Calculated properties

1. wurtzite GaN with Be on 16.7% of the cation sites and Ti on 16.7% of the cation sites, stress-free, one quasi-random Ga32Be8Ti8N48 cell, single domain: HSE (remark: not checked against measurements) stress-form piezoelectric constant (e33) 1.14 C m⁻², stress-form piezoelectric constant (e31) -0.23 C m⁻², stress-form piezoelectric constant (e15) -0.08 C m⁻², effective e31 of a clamped film -0.63 C m⁻²